DFT results

We ran derived from AFQMC on cohesion (with the RPA's size correction) on rocksalt ZnO (Fm-3m) and found that its correlation part of the cohesive energy is 1.64 eV per atom.
When AgCd2InSe4 (I-42m) is calculated with derived from AFQMC on cohesion (with the RPA's size correction), the correlation part of the cohesive energy is 1.25 eV per atom.
We ran derived from AFQMC on cohesion (with the RPA's size correction) on LiSiBO4 (I-4) and found that its correlation part of the cohesive energy is 1.77 eV per atom.
We ran derived from AFQMC on cohesion (with the RPA's size correction) on CdAsP (I212121) and found that its correlation part of the cohesive energy is 1.70 eV per atom.
We ran derived from AFQMC on cohesion (with the RPA's size correction) on BaSiTeO6 (P312) and found that its correlation part of the cohesive energy is 2.24 eV per atom.